DFT results

| Crystal | Symmetry | Case | Functional | Remark | Result | experimental value |
|---|---|---|---|---|---|---|
| Co2 Pb1 Zr1 | Fm3̄m | - | r2SCAN | - | net spin moment 0.50 μB per atom | - |
| O4 Pr4 Se3 | Amm2 | - | r2SCAN | 4f moments left out | net spin moment 0.00 μB per atom | - |
| I6 K2 Pt1 | P2₁/c | - | r2SCAN+rVV10 | - | ρ 5.15 g cm⁻³; E_hull (compound itself excluded from the hull) -32 meV/atom; cohesive energy 2.73 eV per atom | I6 K2 Pt1 (cubic, Fm-3m): density = 4.96 g/cm³ |
| (111)-oriented La2 Os1 Zn1 surface | Fm3̄m | another cut | r2SCAN+rVV10 | perhaps lowered by a distortion | γ_surf 0.83 J/m² | - |
| (001)-oriented Lu1 Os2 Si2 surface | I4/mmm | - | r2SCAN+rVV10 | - | vacuum work function 2.84 eV | - |
| Ag2ZnBr4 | Fd-3m | - | r2SCAN+rVV10 | - | ρ 5.48 g cm⁻³; E_hull (compound itself excluded from the hull) 25 meV/atom; cohesive energy 2.65 eV per atom | - |
| (101̄1)-oriented Ga3 Hf3 Nb2 surface | P6₃/mcm | - | r2SCAN | - | vacuum work function 3.73 eV | - |
| AcCo | Cmcm | no spin | PBE | - | V/N 26.7 Å3/atom | - |
| ScRhP | P-62m | (11-21) surface | r2SCAN | - | adsorption energy of intact CH₄ (r²SCAN) -0.33 eV; r2SCAN dissociative adsorption energy of CH₄ (adjacent fragments) 0.12 eV | - |
| (130)-oriented Cu1 Te3 Zn2 surface | Cmc2₁ | - | PBE | - | γ_surf 0.25 J/m² | - |
| Ba2P7I | P21/m | - | an optimally tuned hybrid (PBE-based, with a spin-orbit correction) | - | min. direct gap minus Eg (optimally tuned hybrid DFT) 0.25 eV | - |
| Ge4 O14 Pb3 Ti1 Zn1 | C2 | - | r2SCAN | - | ρ 6.58 g cm⁻³; cohesive energy 4.91 eV per atom | - |
| Co1 Nb1 O8 Sr4 | Cmmm | - | r2SCAN+U | - | V/N 13.4 Å3/atom | - |
| (101̄4)-oriented B6 Ga5 O18 Sc1 surface | P3̄ | - | r2SCAN | - | E_vac − E_VBM 7.60 eV | - |
| (100)-oriented Bi1 La3 surface | Pm3̄m | - | PBE | - | γ_surf 0.71 J/m² | - |
| (103)-oriented Ge2 Pd2 Y1 surface | I4/mmm | - | PET-MAD | - | ΔE_ads of undissociated H₂ (relaxed and computed with an ML potential) -0.17 eV | - |
| cubic BN, doped with 10^18.2 cm⁻³ Be, grown at 1400 °C with anion share 1 and 10^0 bar of hydrogen | - | - | VASP (PBEsol with hybrid band edges) | hydrogen from H2 or its compound with the anion, whichever gives it the lower chemical potential | acceptor ionization energy EA 0.378 eV | - |
| osmium with successive overlayers of Co₂, Re₁ and Ag₁ (strain +0.5%) | - | - | PBEsol | - | strain energy of the magnetic and capping layers 1.58 J/m² | - |
| Ti(NMe2)4, 150 °C | - | - | B3LYP-D3(BJ) energies with OrbMol vibrations in transition-state theory | - | log₁₀(selectivity for oxide) 8.82 | - |
| (001)-oriented Au1 Mg1 Rh1 surface | P4/nmm | - | r2SCAN | - | γ_surf 0.67 J/m² | - |
| Fe1 Te1 Ti1 | F4̄3m | - | HSE06 | - | calculated minimum direct band gap 2.64 eV | - |
| Sb1 Sc1 Ti1 | Cmcm | - | r2SCAN+rVV10 | - | ρ 5.47 g cm⁻³; E_hull (compound itself excluded from the hull) 34 meV/atom; cohesive energy 4.77 eV per atom; electronic density of states at the Fermi level N(EF) 0.72 per eV per atom | - |
| O3c vacancy with one Al neighbor in HfO₂ under Δμ(O) = −2 eV | - | - | VASP (PBEsol, Makov-Payne) | - | correlation energy (U) 0.276 eV; E_binding 1.27 eV | - |
| (001)-oriented K1 P2 Pt2 surface | C2/m | another cut | r2SCAN | - | γ_surf 0.51 J/m² | - |
| Al1 B4 Bi1 Ga2 O12 | C2 | - | HSE06 | - | calculated E_gap 5.42 eV | - |
| (210)-oriented Ba1 Ga1 Pt1 surface | P2₁3 | - | r2SCAN+rVV10 | - | vacuum work function 3.04 eV | - |
| (100)-oriented Ag3 Br1 S1 surface | Fmm2 | - | learned potential, on a structure that it relaxed and DFT didn't | - | energy of adsorption of CO from a machine-learning force field (MLFF) at the MLFF-relaxed geometry -0.38 eV | - |
| Fe2Co3Al5 | R-3m | - | r2SCAN | - | ρ 6.17 g cm⁻³; E_hull (compound itself excluded from the hull) 39 meV/atom; cohesive energy 4.53 eV per atom; electronic density of states at the Fermi level N(EF) 0.36 per eV per atom | - |
| Bi2 Cu1 S4 Tl1 | Cm | - | r2SCAN | - | net spin moment 0.00 μB per atom | - |
| ZnBeO2 | Pna21 | - | r2SCAN | - | E_f -2.28 eV per atom | - |
| Ra3ZrO5 | P4/mmm | - | r2SCAN | - | net spin moment 0.00 μB per atom | - |
| Cl1 Cu2 O2 Y1 | Cmmm | - | r2SCAN | - | V/N 16.9 Å3/atom | - |